First-principles data

Q: What does DFT-PBEsol give for Ni3Pt2Ga intermetallic in Cmmm?
A: The E_f is -0.30 eV per atom.

Task: estimate the MS-PBEl result for scandium cobalt antimonide (Sc5Co4Sb) in P4/mmm (spins ferromagnetic) (remark: doubtful: it includes the strain energy of another functional's geometry).
Answer: E_f -0.38 eV per atom

Task: estimate the DFT-r2SCAN result for silver zinc vanadium oxide (AgZnVO4) in I-4.
Answer: E_f -1.82 eV per atom

Task: estimate the SevenNet-l3i5 (machine-learned potential) result for ordered In0.625Ga0.375As in Pm.
Answer: E_f -0.26 eV per atom

Q: What does MACE-MPA-0 (machine-learned potential) give for V2Ru intermetallic in P-3m1?
A: The E_f is -0.29 eV per atom.

Task: estimate the DFT-r2SCAN result for Pd3AgCu4In4 in P3m1 (remark: doubtful: it includes the strain energy of another functional's geometry).
Answer: E_f -0.18 eV per atom

Q: What does HSE06+D3(BJ) give for Sc3GaSb4Se4Te8 in Pm (remark: doubtful: it includes the strain energy of another functional's geometry)?
A: The E_f is -0.68 eV per atom.

Task: estimate the DFT-PBEsol result for Au2InBi2 intermetallic in P21/m.
Answer: E_f -0.07 eV per atom

Task: estimate the DFT-r2SCAN result for nickel molybdenum oxide (NiMoO3) in R-3.
Answer: E_f -1.63 eV per atom

Q: What does RPA@PBEsol give for Mn4AlC2As in P-6m2 (spins ferromagnetic) (remark: doubtful: it includes the strain energy of another functional's geometry)?
A: The E_f is -0.11 eV per atom.

Task: estimate the MS1 result for Sr2Au6Pb intermetallic in Fm-3m.
Answer: E_f -0.47 eV per atom

Task: estimate the DFT-HSE06 result for Mn4PdPtNi4 intermetallic in P4/m (remark: doubtful: it relaxed to a cell whose proportions differ from the given one's by over 8%).
Answer: E_f -0.40 eV per atom